r2SCAN ΔSCF on r2SCAN+rVV10 geometries predicts that an O atom (bonded to W) of intact adsorbed WOF4 on hydroxylated α-Al2O3(0001) (15.3 bridging OH/nm²) (coverage 0.73 per nm²) (remark: not checked against measurements) has an O 1s CLS in the initial-state approximation, relative to O bonded to W in isolated WOF4 molecules of -1.58 eV.